Ta₈MnFeP₂ (P4/m), (2,2) superlattice by r2SCAN meta-GGA -> density of states within about 0.4 eV of the Fermi level 0.720 states/eV per atom, spin polarisation near the Fermi level -4.68 %, largest spin moment on one atom 1.627 μB
MoWB₂O₈ (P4̄), (2,2) superlattice by DFT (PBEsol) -> density of states within about 0.4 eV of the Fermi level 0.321 states/eV per atom, spin polarisation near the Fermi level 5.41 %, largest spin moment on one atom 0.376 μB
ScTaN2 (R3m) by DFT-LDA -> density of states within about 0.4 eV of the Fermi level 0.103 states/eV per atom
Cu3Ag3Sn2 (Pmm2), 1 + 1 superlattice by BEEF-vdW -> density of states within about 0.4 eV of the Fermi level 0.267 states/eV per atom
VMoSe₂Te₂ (P3m1) by rev-vdW-DF2 -> density of states within about 0.4 eV of the Fermi level 0.429 states/eV per atom, spin polarisation near the Fermi level -20.14 %, largest spin moment on one atom 0.791 μB
Y2CdZn (Pmma) by DFT-LDA -> density of states within about 0.4 eV of the Fermi level 0.934 states/eV per atom
CoNiIr₄Si₄ (P3̄m1), (1,1) superlattice by AM05 -> density of states within about 0.4 eV of the Fermi level 0.365 states/eV per atom
AgAuC₂O₆ (R3̄), (1,1) superlattice by r2SCAN meta-GGA (remark: doubtful: the average over energy may be far from the value at the Fermi level itself, and can even change the other way) -> density of states within about 0.4 eV of the Fermi level 0.493 states/eV per atom
Ba2Au3Al4As (P-4m2) by optB88-vdW -> density of states within about 0.4 eV of the Fermi level 0.507 states/eV per atom
TaNbPt (Fmmm) by HSE06 hybrid DFT -> density of states within about 0.4 eV of the Fermi level 0.597 states/eV per atom
FeIr₄ZnGa₂ (P4/mmm) by r2SCAN meta-GGA -> density of states within about 0.4 eV of the Fermi level 0.199 states/eV per atom, spin polarisation near the Fermi level 13.50 %, shear modulus (Hill average) 108.1 GPa, Young's modulus (Hill average) 283.5 GPa, elastic constant C11 404.8 GPa, elastic constant C12 154.5 GPa
Ti2Ta2GeSi (P4mm) by r2SCAN+rVV10 -> density of states within about 0.4 eV of the Fermi level 0.576 states/eV per atom
MoSi2-type Au2Al (I4/mmm) by optPBE-vdW -> density of states within about 0.4 eV of the Fermi level 0.242 states/eV per atom, shear modulus (Hill average) 21.32 GPa, Young's modulus (Hill average) 60.44 GPa, elastic constant C11 134.8 GPa, elastic constant C12 107.7 GPa, elastic constant C13 113.9 GPa
BaSr3In4As2P2 (Cm), 2 + 2 superlattice by r2SCAN meta-GGA (remark: doubtful) -> density of states within about 0.4 eV of the Fermi level 0.255 states/eV per atom
Nb₂SnSiAs₂ (P4̄m2), (1,1) superlattice by HSE06 hybrid DFT -> density of states within about 0.4 eV of the Fermi level 0.210 states/eV per atom
CuAuAgIn (P2₁/m), (2,2) superlattice by vdW-DF2 -> density of states within about 0.4 eV of the Fermi level 0.307 states/eV per atom